Calculated properties

HSE06 run on Ca6Pt5Ag, (010) film, about 7 Å thick ({110} on the underlying cubic axes) (remark: doubtful) finished: vacuum work function = 2.98 eV
MS2 run on La2FeAlO6 [R-3, rhombohedral], neutral La antisite on the Fe site, 40 atoms/cell (remark: not the ground state) finished: net spin magnetisation per cell = 3 μB, highest spin moment of any atom = 0.946 μB
SCAN+rVV10 run on Pt2AgZn2 [P4/mbm, tetragonal], (100) facet, 3.7 Å slab (remark: doubtful: it includes the strain energy of another functional's geometry) finished: surface energy σ = 1.80 J m-2
PBEsol+DMFT run on Zr10MnSb5 [C2] finished: maximum dynamically screened moment of a d shell in the paramagnetic state = 2.554 μB, largest instantaneous d-electron local moment = 3.062 μB
r2SCAN run on Co2Pt2Ni3 [C2/m, monoclinic], (100) facet, 12.0 Å slab finished: surface energy σ = 2.45 J m-2
r2SCAN run on WTi8CrC10 [C2/m, monoclinic] finished: cell length a = 24.98 angstrom, cell length b = 3.056 angstrom, lattice constant c = 5.275 angstrom
vdW-DF3-opt1 run on CsTlZn2Sb2 [P-3m1, trigonal], (11-20) facet, 6.8 Å slab finished: E_vac − E_VBM = 3.70 eV
r2SCAN run on MgCd2SSe2 [Cmc21, orthorhombic], (010) facet, 7.3 Å slab finished: electron affinity = 3.88 eV